Ti at the Σ9 symmetric tilt GB in fcc Cu with boundary plane (221) and tilt axis [11̄0], on Cu sites, solute coverage 1.3 atoms/nm²; DFT (r2SCAN); shortest Ti–Cu interatomic distance 2.41 Å; Bader charge of the Ti solute 1.42 e; Δδ_n (normal expansion, relative to clean GB) 0.03 Å